Calculated properties

the gas-phase dissociative ionization e⁻ + C2H5F → CH3CHF⁺ + H + 2 e⁻, parent molecule: fluoroethane
functional: B2GP-PLYP-D3(BJ)//ωB97X-D3(BJ)
remark: this method's mean absolute error is over its lab check's limit
minimum energy thermochemically required for the reaction at 0 K: 11.97 eV

the gas-phase dissociative electron attachment e⁻ + SnCp → Sn + Cp⁻
functional: PBE0-D3(BJ)//ωB97X-D3(BJ)
remark: not checked against measurements; an atom's spin-orbit lowering may be too small
minimum energy thermochemically required for the reaction at 0 K: 0.67 eV

gas-phase dissociative ionization e⁻ + MoO2Et → Mo(O)Et⁺ (rearranged) + O + 2 e⁻
functional: PBE0-D3(BJ)//ωB97X-D3(BJ)
remark: not checked against measurements; a ground state's spin is unsure
minimum energy thermochemically required for the reaction at 0 K: 13.90 eV

gas-phase dissociative ionization e⁻ + MoMeCl3 → MoCl3 + CH3⁺ + 2 e⁻
functional: B2GP-PLYP-D3(BJ)//ωB97X-D3(BJ)
remark: not checked against measurements
minimum energy thermochemically required for the reaction at 0 K: 12.10 eV

gas-phase dissociative electron attachment e⁻ + InMe2Br → InMe2⁻ + Br
functional: B2GP-PLYP-D3(BJ)//ωB97X-D3(BJ)
remark: not checked against measurements
minimum energy thermochemically required for the reaction at 0 K: 2.58 eV

gas-phase dissociative ionization e⁻ + InCpMe → InCp⁺ + CH3 + 2 e⁻
functional: CCSD(T)//ωB97X-D3(BJ)
remark: not checked against measurements
minimum energy thermochemically required for the reaction at 0 K: 8.03 eV

gas-phase dissociative electron attachment e⁻ + SnH3Me → SnH2Me⁻ + H
functional: ωB97M-V//ωB97X-D3(BJ)
remark: not checked against measurements
minimum energy thermochemically required for the reaction at 0 K: 1.53 eV

dissociative electron attachment to gas-phase SbOCl yielding Cl⁻ and SbO
functional: B2GP-PLYP-D3(BJ)//ωB97X-D3(BJ)
remark: not checked against measurements
minimum energy thermochemically required for the reaction at 0 K: -0.17 eV